First-principles data

Q: What does r2SCAN+rVV10 give for an adsorbed rhodium cluster of 5 atoms on clean IrO2(110) (energetically preferred flat adsorption geometry) (remark: the thin slab distorts)?
A: The closest Rh···Rh contact within the cluster is 2.46 Å, the shortest interatomic distance to O in the surface is 2.02 Å, the total Bader charge of the cluster is 1.87 e, the net spin magnetization of the cluster by Hirshfeld partitioning is 3.4 μB and the adhesion energy from a single-point free-cluster reference at the supported geometry (positive if bound) is 12.61 eV.